Simulation summary

Compound, Case, Theory, Remark, Result
gas-phase formation of SiH3SCH3 and HN(CH3)2 from SiH3N(CH3)2 and CH3SH by protonolysis, -, ωB97M-V//ωB97X-D3(BJ), -, ΔH_rxn at 298 K -2.6 kJ mol⁻¹; reaction free energy ΔG at 100 °C and 1 bar -3.1 kJ mol⁻¹; reaction free energy ΔG at 200 °C and 1 bar -3.2 kJ mol⁻¹; reaction free energy ΔG at 300 °C and 1 bar -3.3 kJ mol⁻¹; reaction free energy ΔG at 400 °C and 1 bar -3.3 kJ mol⁻¹
gas-phase formation of RuCl3I and HCl from RuCl4 and HI by protonolysis, -, CCSD(T)//ωB97X-D3(BJ), the same calculation in ωB97M-V missed its lab check on transition metals' reaction enthalpies; a ground state's spin is unsure, ΔH_rxn at 298 K -48.9 kJ mol⁻¹
the gas-phase protolysis ScCp2Cl + CH3OH → Sc(CH3O)Cp2 + HCl, -, PBE0-D3(BJ)//ωB97X-D3(BJ), the same calculation in ωB97M-V missed its lab check on transition metals' reaction enthalpies, ΔH_rxn at 298 K 56.0 kJ mol⁻¹
ligand redistribution IrF6(g) + Ga(CH3)3(g) → Ir(CH3)F5(g) + Ga(CH3)2F(g), -, CCSD(T)//ωB97X-D3(BJ), not checked against measurements; strong spin-orbit coupling is left out, ΔH_rxn at 298 K -141.3 kJ mol⁻¹
the gas-phase abstraction WH2Cp2 + O → WHCp2 + OH, -, r2SCAN-D4//ωB97X-D3(BJ), the same calculation in ωB97M-V missed its lab check on transition metals' reaction enthalpies; strong spin-orbit coupling is left out, ΔH_rxn at 298 K -133.9 kJ mol⁻¹
gas-phase reaction Zn(C2H5)2 → Zn(CH3CH) + C2H6, -, r2SCAN+rVV10//PBE0-D3(BJ), not checked against measurements, enthalpy of reaction at 298 K 232.1 kJ mol⁻¹
gas-phase formation of BH2Br and HBr from BHBr2 and H2 by protonolysis, -, PW6B95-D3(BJ)//ωB97X-D3(BJ), -, ΔH_rxn at 298 K 67.9 kJ mol⁻¹
the gas-phase ligand exchange SnCl2 + SiH(CH3)3 → SnHCl + SiCl(CH3)3, -, PBE0-D3(BJ)//ωB97X-D3(BJ), not checked against measurements, ΔH_rxn at 298 K 35.0 kJ mol⁻¹
gas-phase reaction MoH2Cp2 + SiF(OSiH3)3 → MoH2CpF + Si(OSiH3)3(cyclo[CHCHCHCHCH]), second reactant: a molecular model of a fluoride; surface modeled: silica, r2SCAN-D4//ωB97X-D3(BJ), not checked against measurements, ΔH_rxn at 298 K 239.6 kJ mol⁻¹
"Br + Al(CH3)2Cl → HBr + Al(CH2)(CH3)Cl (abstraction, gas phase)", -, r2SCAN-D4//ωB97X-D3(BJ), -, ΔH_rxn at 298 K 31.9 kJ mol⁻¹
ligand redistribution In(C2H5)Cl2(g) + Zn(C2H5)2(g) → In(C2H5)2Cl(g) + Zn(C2H5)Cl(g), -, CCSD(T)//ωB97X-D3(BJ), not checked against measurements, ΔH_rxn at 298 K -35.0 kJ mol⁻¹
gas-phase formation of WF4I2 and HF from WF5I and HI by protonolysis, -, r2SCAN-D4//ωB97X-D3(BJ), the same calculation in ωB97M-V missed its lab check on transition metals' reaction enthalpies, ΔH_rxn at 298 K 40.2 kJ mol⁻¹
gas-phase abstraction Cu(P(CH3)3)(acac) + H → Cu(P(CH2)(CH3)2)(acac) + H2, acac: acetylacetonate, r2SCAN-D4//ωB97X-D3(BJ), the same calculation in ωB97M-V missed its lab check on transition metals' reaction enthalpies, ΔH_rxn at 298 K -41.1 kJ mol⁻¹
ligand redistribution SiHBr3(g) + SiH4(g) → SiH2Br2(g) + SiH3Br(g), -, PBE0-D3(BJ)//ωB97X-D3(BJ), not checked against measurements, ΔH_rxn at 298 K 2.3 kJ mol⁻¹
the gas-phase ligand exchange MoO2Br2 + TiCl4 → MoO2BrCl + TiBrCl3, -, ωB97M-V//ωB97X-D3(BJ), not checked against measurements, ΔH_rxn at 298 K 5.1 kJ mol⁻¹; reaction free energy ΔG at 100 °C and 1 bar -1.3 kJ mol⁻¹; reaction free energy ΔG at 200 °C and 1 bar -2.9 kJ mol⁻¹; reaction free energy ΔG at 300 °C and 1 bar -4.5 kJ mol⁻¹; reaction free energy ΔG at 400 °C and 1 bar -6.1 kJ mol⁻¹
oxidative addition RuH2(PF3)3(g) + SiH2Cl2(g) → RuH2(SiH2Cl)Cl(PF3)3(g), -, PW6B95-D3(BJ)//ωB97X-D3(BJ), the same calculation in ωB97M-V missed its lab check on transition metals' reaction enthalpies; an atom bridges the metal and another atom in the product, ΔH_rxn at 298 K -71.7 kJ mol⁻¹
the gas-phase protolysis Al(CH3CH(CH3)O)(CH3O)(CH3) + CH3OH → Al(CH3CH(CH3)O)(CH3O)2 + CH4, -, PW6B95-D3(BJ)//ωB97X-D3(BJ), -, ΔH_rxn at 298 K -130.5 kJ mol⁻¹
oxidative addition Ru(CO)4(g) + H2S(g) → RuH(SH)(CO)4(g), -, ωB97M-V//ωB97X-D3(BJ), this method missed its lab check on transition metals' reaction enthalpies, ΔH_rxn at 298 K -129.6 kJ mol⁻¹; reaction free energy ΔG at 100 °C and 1 bar -71.2 kJ mol⁻¹; reaction free energy ΔG at 200 °C and 1 bar -55.5 kJ mol⁻¹; reaction free energy ΔG at 300 °C and 1 bar -40.1 kJ mol⁻¹; reaction free energy ΔG at 400 °C and 1 bar -24.9 kJ mol⁻¹
gas-phase formation of Sn(CH3S)(CH3)3 and CH4 from Sn(CH3)4 and CH3SH by protonolysis, -, PW6B95-D3(BJ)//ωB97X-D3(BJ), -, ΔH_rxn at 298 K -87.5 kJ mol⁻¹
gas-phase formation of Sc(OH)3 and HBr from Sc(OH)2Br and H2O by protonolysis, -, PW6B95-D3(BJ)//ωB97X-D3(BJ), the same calculation in ωB97M-V missed its lab check on transition metals' reaction enthalpies; a structure keeps a stray imaginary mode, ΔH_rxn at 298 K 52.5 kJ mol⁻¹
gas-phase protolysis Pt(MeCp)(CH3)Cl2 + HCl → Pt(MeCp)Cl3 + CH4, -, r2SCAN-D4//ωB97X-D3(BJ), the same calculation in ωB97M-V missed its lab check on transition metals' reaction enthalpies, ΔH_rxn at 298 K -26.1 kJ mol⁻¹
ligand redistribution ReF6(g) + AlI3(g) → ReF5I(g) + AlFI2(g), -, ωB97M-V//ωB97X-D3(BJ), not checked against measurements; strong spin-orbit coupling is left out, ΔH_rxn at 298 K -15.2 kJ mol⁻¹; reaction free energy ΔG at 100 °C and 1 bar -21.9 kJ mol⁻¹; reaction free energy ΔG at 200 °C and 1 bar -24.0 kJ mol⁻¹; reaction free energy ΔG at 300 °C and 1 bar -26.2 kJ mol⁻¹; reaction free energy ΔG at 400 °C and 1 bar -28.5 kJ mol⁻¹
gas-phase oxidative addition Mo(CH2CHCH2)Cp(CO) + HCl → MoH(CH2CHCH2)CpCl(CO), -, PBE0-D3(BJ)//ωB97X-D3(BJ), "the same calculation in ωB97M-V missed its lab check on transition metals' reaction enthalpies; a species has a lower, rearranged form; the path may end in a higher isomer of the product", ΔH_rxn at 298 K -129.1 kJ mol⁻¹
gas-phase reaction Si(OCH3)3(CH2CH2CH3) + Si(OH)(OSiH3)3 → Si(OH)(OCH3)2(CH2CH2CH3) + Si(OCH3)(OSiH3)3, second reactant: a molecular model of a lone silanol; surface modeled: silica, PW6B95-D3(BJ)//ωB97X-D3(BJ), not checked against measurements, ΔH_rxn at 298 K -3.0 kJ mol⁻¹